Calculated properties

formula  space group  method  result
tetragonal AlCdCrO4  P4122  r2SCAN+U  total magnetic moment per atom 0.00 μ_B/atom
SrIr4Bi12  Im-3  r2SCAN+rVV10  G-modulus 40.0 GPa; elastic modulus (E) 104 GPa; Poisson's ratio 0.30; density 12 g/cm³; bulk modulus (K) 86.9 GPa; universal anisotropy 0.69
BaYAuTeSe2  Cmcm  r2SCAN+rVV10  volume per atom 28.8 Å3/atom
Ta2W3Mo  Cmmm  DFT (r2SCAN)  volume-normalized absorption cross section of a small nanosphere in water (400–700 nm) 12 μm²/μm³; volume-normalized absorption cross section of a small nanosphere in water (700–1350 nm) 4.3 μm²/μm³